Computed values

compound  space group  method  average of the 10 shortest interatomic distances from the Ag site [Å]
AgPtIn3  P2/m  r2SCAN  2.940